clean TiN(100) surface, (benzene)(1,3-cyclohexadiene)ruthenium adsorbed on a full inhibitor layer of aniline (bound by aniline → C6H6N* + ½ H2; 4.5 per nm²), 1.78 nm² periodic slab model by optB88-vdW//r2SCAN+rVV10 (remark: not checked against measurements) => molecular adsorption energy (negative if bound) -0.70 eV
bare W(110) surface, (cyclopentadienyl)trimethoxohafnium adsorbed on a full inhibitor layer of acetylacetone (enol) (bound by Hacac → C5H7O2* + ½ H2; 2.7 per nm²), less one molecule per cell,, 1.48 nm² periodic slab model by rev-vdW-DF2//r2SCAN+rVV10 (remark: not checked against measurements) => molecular adsorption energy (negative if bound) -1.88 eV